Calculated properties

compound	symmetry	method	cell volume per atom [Å³ per atom]
PdZrAs2	P4/nmm	PET-OMat-S (machine-learned potential)	17.9
Na4MgGe2Se6	C2	DFT-HSE06	24.4
GdNbO4	I41/a	DFT-PBEsol	12.5
Pd2Pt3Te	C2/m	PET-OMat-S (machine-learned potential)	16.7